With transition-state theory on r2SCAN+rVV10, we obtain for the reaction Ru(tmm)(CO)3 → Ru(tmm)(CO)2* + CO (Ru(tmm)(CO)3 = tricarbonyl(trimethylenemethane)ruthenium) at a full inhibitor layer of HCOOH (bound by HCOOH + NH2* → CHO2* + NH3; 4.3 per nm²) on amorphous Si3N4 with 4.3 NH2 and 4.3 NH per nm² (1.16 nm² cell, gas at 10 Pa) (remark: not checked against measurements; an unconfirmed saddle; its edge-sharing tetrahedra may be unusually reactive; one patch of a glass that a learned potential made; the slab has a lower form; with estimated vibrations) a Arrhenius activation energy of the reaction from the adsorbed state (250 °C) of 1.76 eV, a log10 of the prefactor of the reaction from the adsorbed state in s⁻¹ (250 °C) of 13.5, a log10 of the rate constant of the reaction from the adsorbed state in s⁻¹ (250 °C) of -3.5, a log10 of the reverse rate constant in s⁻¹ (250 °C) of 6.8 and a log10 of the reaction probability per collision (250 °C) of -16.1.

With transition-state theory on optB88-vdW//r2SCAN+rVV10, we obtain for the reaction O-H* + Ru(acac)2(CO)2 → O-Ru(acac)(CO)2* + Hacac (Ru(acac)2(CO)2 = bis(acetylacetonato)dicarbonylruthenium) at a full inhibitor layer of bis(dimethylamino)dimethylsilane (bound by SiMe2(NMe2)2 + H* → SiC4H12N* + C2H7N; 0.7 per nm²) on methylated amorphous SiO2 (a model of SiOCH), with 2.8 Si-CH3 and 1.4 OH per nm² (1.45 nm² cell, gas at 10 Pa) (remark: not checked against measurements; from a constrained structure, not a true saddle; one patch of a glass that a learned potential made; the slab may have a lower form; with estimated vibrations) a Arrhenius activation energy of the reaction from the adsorbed state (250 °C) of 1.32 eV, a log10 of the rate constant of the reaction from the adsorbed state in s⁻¹ (250 °C) of -1.0, a log10 of the reverse rate constant in s⁻¹ (250 °C) of 10.4 and a log10 of the reaction probability per collision (250 °C) of -14.2.